Calculated properties

amorphous In-Ga-Zn-O (In:Ga:Zn = 4:1:1), O atom (bonded to 3 In and 1 Ga at 1.93 to 2.61 Å), defect-free, quenched sample 3 by r²SCAN with semicore states (remark: such values missed their lab check; a learned potential made the glass) => NQCC C_Q for ¹⁷O 4.79 MHz
2×1-reconstructed Si(100) slab with both atoms of every dimer singly H-terminated, C atom (in C4F5; bonded to 2 F and C; 2.6 Å above the adsorbate-free surface's top heavy atom) of reacted hexafluorobutadiene (split into C4F5 (on Si) and F (on Si)), coverage 0.85 per nm² by r²SCAN ΔSCF on r²SCAN+rVV10 geometries (remark: not checked against measurements; other products may be lower; less sure, as electrons probably drifted into a level that the hole pulls down) => C 1s binding energy shift relative to C bonded to 2 F and C in gas-phase C4F6 -2.37 eV, relaxation contribution to the C 1s chemical shift, referenced to carbon bonded to 2 F and one C in the free C4F6 molecule -2.13 eV
the gas-phase dissociative ionization e⁻ + SiCpMe3 → SiCpMe2 + CH3⁺ + 2 e⁻ by ωB97M-V//ωB97X-D3(BJ) (remark: not checked against measurements) => 0 K thermochemical limit for the reaction 13.76 eV
the aqueous equilibrium [TaO(OH)3(H2O)2] + CH3O3S⁻ + H⁺ ⇌ [Ta(CH3O3S)(OH)4(H2O)] + H2O, ligand, in any protonation state: methanesulfonate by ωB97M-V/C-PCM//B3LYP-D4 with no outer waters and a literature proton hydration energy (remark: not checked against measurements, and ωB97M-V/SMD's mean absolute error on binding constants is 8.1 log units) => log10(Keq) at T = 25 °C 7.0
a-InGaZnO4 model prepared by cooling at 3 K/ps, O atom (bonded to 1 In, 1 Ga and 1 Zn; 2.74 Å from the defect) at an O vacancy (charge 0; the missing O was bonded to 2 Ga and 1 Zn; nearest metals Ga at 1.4 Å, Zn at 1.4 Å, Ga at 2.1 Å, Zn at 3.5 Å and Zn at 3.6 Å) by HSE06 on r²SCAN geometries (remark: such values missed their lab check; a learned potential made the glass) => NQCC C_Q for ¹⁷O 5.61 MHz
H-passivated Ge(110), reaction PH3(g) + H* → PH2* + H2(g) (exchange with a surface group; the two bonds swap partners) at a surface Ge atom, 1.36 nm² cell by transition-state theory on ωB97M-V//r²SCAN+rVV10 with a CCSD(T) cluster correction (remark: not checked against measurements) => log10 of the number of barrier crossings per second per free site from the gas at 1 Torr, 300 °C -17.5, log10 of the number of barrier crossings per second per free site from the gas at 1 Torr, 400 °C -14.4, log10 of the number of barrier crossings per second per free site from the gas at 1 Torr, 500 °C -12.1
180° polarization domain wall on (21-30) in wurtzite-structure ZnS, an IDB* with a kink every 2½ cells, whose step moves those kinks, at +4% biaxial strain across the polar axis by r²SCAN+rVV10 (remark: this method missed its lab check) => excess length normal to the domain wall 9 pm
Al replacing Zr in the TiN(001)/m-ZrO2(010)/TiN(001) MIM stack, 10.7 Å from the electrode's outer plane at interface 2, in the monoclinic ZrO2, at a site bonded to 7 O, 9.2×10¹³ per cm² by HSE06 hybrid DFT (remark: one site in one model; includes a wider rearrangement of the stack; a hybrid's energy for a metal is a doubtful reference; not checked against measurements) => E_f(EF = electrode Fermi level) vs. fcc Al and hcp Zr 1.59 eV
butanal adsorbed on amorphous SiO2 with 4.1 Si-CH3 per nm², coverage 0.69 per nm², intact by HSE06-D3//r²SCAN+rVV10 (remark: not checked against measurements; one small patch, and a learned potential made the glass; at best metastable, as a reacted form is lower in r2SCAN+rVV10) => adsorption energy, negative when adsorption is favourable -0.64 eV
the gas-phase reaction Ru(C2H5)Cp(CO)2 + B(OH)(OSiH3)2 → Ru(OB(OSiH3)2)Cp(CO)2 + C2H6, second reactant: a molecular model of boron's hydroxyl; surface modeled: silica by ωB97X-D3(BJ) => singlet TS entropy with respect to the isolated reactants (step 2 of 2, 298 K, 1 bar) -178.3 J/(mol K), zero-point energy contribution to the transition-state enthalpy relative to the separated reactants (singlet pathway, step 2 of 2) -3.2 kJ/mol
CaF2 (Fm-3m), La on Ca's site, with the pure elements as reservoirs by HSE06 hybrid DFT (remark: a hybrid suits this metal reservoir poorly; not checked against measurements) => formation energy with the Fermi level at midgap -1.54 eV, energetically most favorable charge state, Fermi level halfway between VBM and CBM 1 e, formation energy (charge +1, Fermi level at VBM) -6.26 eV
amorphous In-Ga-Zn-O (In:Ga:Zn = 1:2:1), Ga atom (bonded to 4 O and 1 H; to 4 O without the defect; 2.06 Å from the defect) at an O vacancy holding two H (charge +2; as one H on metal and a hydroxyl; the missing O was bonded to 2 In, 1 Ga and 1 Zn; nearest metals Zn at 2.0 Å, Ga at 2.1 Å, In at 2.5 Å, In at 2.9 Å and Ga at 3.2 Å) by LAK on r²SCAN geometries (remark: such values missed their lab check; a learned potential made the glass) => ⁷¹Ga NMR quadrupolar coupling parameter C_Q -14.2 MHz
hydroxylated α-Al2O3(0001) (15.3 bridging OH/nm²), band of the antisymmetric Mo-F stretch of F bonded to Mo (mixed with the skeletal bend at Al bonded to six O; one mode per cell) at the reacting site after the step O-H* + O-MoF5* → (O)2MoF4* + HF (earlier: MoF6 binds at O-H and loses F as HF), 1.4 nm² cell by r²SCAN+rVV10 (remark: such values missed their lab check in r2SCAN+rVV10; the product may have lower forms; less sure, as it couples to atoms that were held) => ω_harm 452 cm⁻¹, harmonic frequency of the deuterated isotopologue (D replacing H) 447 cm⁻¹
Si-Sn bond oxidation in an aqueous medium with HO2⁻ as the oxidant (SiGeSn represented by a SiF3-SnH3 cluster), 3 further explicit waters, etchant at 1 mol/L, an alternative to the lowest path found, multistep oxidation by ωB97M-V/SMD//B3LYP-D4 (remark: this method missed its lab check; rough, as a constrained structure stands in for a saddle) => effective activation Gibbs energy at 25 °C (maximum rise above the lowest preceding minimum, reactants included) 45.4 kJ/mol
monoclinic arsenic(III) selenide (P21/c, No. 14), C atom occupying an As lattice site, on the 4e site with 3 Se neighbours at a mean 2.42 Å by r²SCAN+rVV10 with HSE06 band edges (remark: such peaks were too low in GaN; this method missed its lab check on levels) => vertical emission energy for radiative hole capture by the -1 state 1.24 eV
amorphous Si3N4 with 4.3 NH2 and 4.3 NH per nm², reaction Ru(dmbd)(CO)3 → Ru(dmbd)(CO)2* + CO (Ru(dmbd)(CO)3 = tricarbonyl(2,3-dimethylbutadiene)ruthenium) at a full inhibitor layer of acetylacetone (enol) (bound by Hacac + NH2* → C5H7O2* + NH3; 3.4 per nm²), less one molecule per cell,, 1.16 nm² cell, gas at 10 Pa by transition-state theory on r²SCAN+rVV10 (remark: not checked against measurements; a higher saddle may lie on the way; a spectator ligand has slipped on or left its metal; from a constrained structure, not a true saddle; its edge-sharing tetrahedra may be unusually reactive; one patch of a glass that a learned potential made; the constraint may raise the top; the slab has a lower form; the true top may be higher; with estimated vibrations) => log10 of the prefactor of the reaction from the adsorbed state in s⁻¹ at 250 °C 14.2, base-10 logarithm of the unimolecular rate constant from the adsorbed state in s⁻¹ at 250 °C -21.5
2H-WS2 (P63/mmc), C on S's site, in the growth that favours it most, with chemical potentials relative to the elements of 0 eV for C and -1.17 eV for S by r²SCAN+rVV10 with HSE06 band edges (remark: the defect may not keep this charge in a larger cell; not checked against measurements) => formation energy (charge -2, Fermi level at VBM) 5.27 eV
Co(CO)3 + CH3CH2I → Co(C2H5)I(CO)3 (gas phase, oxidative addition) by PW6B95-D3(BJ)//ωB97X-D3(BJ) (remark: the same calculation in ωB97M-V missed its lab check on activation energies; backside and radical paths weren't searched) => enthalpy of activation at 298 K (doublet pathway, from separated reactants) 52.9 kJ/mol
aqueous-phase scission of the gallium–oxygen bond in Ga(OH)F(H2O)-OGa(OH)2(H2O) (a molecular model for Ga2O3) by the OH⁻ ion, 3 further explicit waters, etchant at 1 mol/L, hydrolysis by r²SCAN-D4/SMD//B3LYP-D4 (remark: this method missed its lab check; the change with temperature is unreliable; the metal has fewer neighbors than in many solids, so may react far more easily than its film; the metal may hold too few waters; ωB97M-V's barriers on metals are below measured ones; forms with a further bridge, which can be much lower, were left out) => log₁₀(k_TST/s⁻¹) per bond (80 °C, [etchant] = 1 M) 9.7
(3 NH2 + 1 NH3) per 4 top Al atoms on AlN(0001), reaction N-H* + HfCp2Me2 → N-Hf(C5H5)2Me* + CH4 (HfCp2Me2 = bis(cyclopentadienyl)dimethylhafnium), 1.00 nm² cell, gas at 10 Pa by transition-state theory on r²SCAN+rVV10 (remark: not checked against measurements; the polar slab has an unscreened field; with estimated vibrations) => Arrhenius activation energy for product desorption into the gas phase at 250 °C 0.19 eV, log10(A_des / s⁻¹) for the gaseous product at 250 °C 14.1, log10 of the first-order rate constant for desorption of the gaseous product in s⁻¹ at 250 °C 12.3
gaseous AlMe(tBu), name: (tert-butyl)(methyl)aluminium by CCSD(T)//ωB97X-D3(BJ) (remark: not checked against measurements) => vertical ionisation energy (VIE) 6.74 eV, vertical electron affinity (VEA) 0.82 eV, adiabatic electron affinity EA_ad 1.13 eV, anion vertical detachment energy 1.34 eV
beta-gallia, Ag atom occupying a Ga lattice site, on the Ga site with 6 O neighbours at a mean 2.00 Å, net spin 0 μB at charge +2 and 1 μB at charge +1 by DD-r²SCAN (remark: a lower electronic state was found; the host also self-traps holes; such barriers missed their lab check, and real ones can be far lower) => classical hole trapping barrier from configuration-coordinate potential energy curves, defect charge +1 before capture 0.01 eV, Marcus-theory energy barrier to hole capture, initial charge +1 0.01 eV
elemental silver (Ag) (Fm-3m, No. 225), unsupported 0.24-nm-thick nanosheet with (111) faces, made, 1 atomic layer by r2SCAN meta-GGA => electronic density of states at the Fermi energy, N(EF) 0.248 states/(eV atom)
SiFI3(ads) on CoSi(100) with Co/Si termination by rev-vdW-DF2 (remark: this method missed its lab check on binding energies) => Gibbs adsorption energy within the harmonic approximation at 200 °C and 10 Pa -1.49 eV, Gibbs adsorption energy within the harmonic approximation at 300 °C and 10 Pa -1.22 eV, Gibbs adsorption energy within the harmonic approximation at 400 °C and 10 Pa -0.96 eV
gas-phase reaction SnCl4(py) → SnCl4 + pyridine, py: pyridine by ωB97M(2)//PBE0-D3(BJ) (remark: not checked against measurements) => BDE_298 65.5 kJ/mol
gas-phase EI fragmentation HCOOH + e⁻ → [O2CH]⁺ (rearrangement ion) + H + 2e⁻, parent molecule: formic acid by CCSD(T)//ωB97X-D3(BJ) => 0 K thermochemical limit for the reaction 12.25 eV
reaction SiCH3* → CH3* + Si* on Si-terminated PtSi(011) (axes b < a < c) by RPBE//rev-vdW-DF2 => barrier height from the adsorbed reactant to the transition state 1.46 eV
amorphous Ta2O5 with 4.7×10¹⁴ OH/cm², (2,4-dimethylpentadienyl)(ethylcyclopentadienyl)ruthenium adsorbed, 1.27 nm² cell, gas at 10 Pa by transition-state theory on optB88-vdW//r²SCAN+rVV10 (remark: not checked against measurements; one patch of a glass that a learned potential made; the slab has a lower form) => log10 θeq of the intact molecule at 250 °C, neglecting reactions -0.5
the gas-phase reaction Ti(nBu)(NMe2)3 → Ti(NMe2)3 + nBu by a collision-limit estimate on ωB97M(2)//PBE0-D3(BJ) (remark: not checked against measurements) => log10 of the upper-bound first-order rate constant (s⁻¹) in the high-pressure limit at 200 °C -9.0, log10 of the upper-bound first-order rate constant (s⁻¹) in the high-pressure limit at 300 °C -3.9, log10 of the upper-bound first-order rate constant (s⁻¹) in the high-pressure limit at 400 °C -0.3
amorphous In-Ga-Zn-O (In:Ga:Zn = 5:1:6), O atom (bonded to 2 In and 1 Zn; to 2 In and 2 Zn without the defect; 2.71 Å from the defect) at an O vacancy (charge 0; the missing O was bonded to 1 In and 3 Zn; nearest metals In at 1.5 Å, Zn at 1.5 Å, Zn at 2.4 Å, Zn at 2.9 Å and In at 3.5 Å) by HSE06 on r²SCAN geometries (remark: such values missed their lab check; a learned potential made the glass; it may ionize in a larger cell) => NQCC C_Q for ¹⁷O 5.91 MHz
wurtzite Al0.67Sc0.33N with Y on 12.5% of the cation sites, stress-free, one quasi-random Al26Sc16Y6N48 cell by r²SCAN+rVV10 => cell volume divided by the number of cation sites 24.56 Å3, lattice parameter ratio c/a 1.485, average internal cell parameter u, in units of c 0.4057
titanium silicocarbide (Ti3SiC2) (P63/mmc, No. 194), Ru atom occupying a Ti lattice site, the lowest of the inequivalent sites by RPBE on r²SCAN geometries (remark: not checked against measurements) => Ru impurity formation energy, referenced to bulk Ru and bulk Ti 1.85 eV